First-principles data

At the r2SCAN+U+rVV10 level, Co(SO4)2 in C2/m shows a bulk modulus K of 23 GPa.

At the r2SCAN meta-GGA level, DyNiB4 in I4/mmm, No. 139 shows a bulk modulus K of 199 GPa.

According to r2SCAN+rVV10, CsNdS2 in R-3m, No. 166 has a bulk modulus K of 44 GPa.

At the r2SCAN meta-GGA level, YPtSi2 in Cmcm shows a bulk modulus K of 137 GPa.

According to r2SCAN meta-GGA, YPt2Zn5 in Immm, No. 71 has a bulk modulus K of 103 GPa.

According to r2SCAN meta-GGA, LaMgCu in C2/m, No. 12 has a bulk modulus K of 46 GPa.

At the r2SCAN+rVV10 level, BaCdSbF in P4/nmm, No. 129 shows a bulk modulus K of 46 GPa.

According to r2SCAN meta-GGA, NbPd6Zn in P4/mmm, No. 123 has a bulk modulus K of 187 GPa.

At the r2SCAN meta-GGA level, Ca3Mg2In4 in C2/m, No. 12 shows a bulk modulus K of 39 GPa.

According to r2SCAN meta-GGA, MnNbVSe4 in Cm, No. 8 has a bulk modulus K of 61 GPa.

At the r2SCAN meta-GGA level, SrZr2F10 in C2/c, No. 15 shows a bulk modulus K of 42 GPa.

At the r2SCAN meta-GGA level, La6MgGa in I4/mmm, No. 139 shows a bulk modulus K of 31 GPa.

According to r2SCAN meta-GGA, La2NiGe3 in Fmmm, No. 69 has a bulk modulus K of 88 GPa.

According to r2SCAN meta-GGA, Heusler LuNi2Sn has a bulk modulus K of 132 GPa.

At the r2SCAN meta-GGA level, SrGaSi in P-6m2, No. 187 shows a bulk modulus K of 59 GPa.

At the r2SCAN meta-GGA level, LaAu3Ga4 in P4/mmm, No. 123 shows a bulk modulus K of 96 GPa.